Simulation summary

At the DFT-PBEsol level, Pb4Te3S (#221) (remark: doubtful: the cell and its end members may not have kept one structure) shows an E_mix (ref. PbS and PbTe, both Fm-3m) of 58.81 meV/atom.
According to DFT-PBEsol, Pb4TeS3 (Pm-3m) (remark: doubtful: the cell and its end members may not have kept one structure) has an E_mix (ref. PbS and PbTe, both Fm-3m) of 76.90 meV/atom.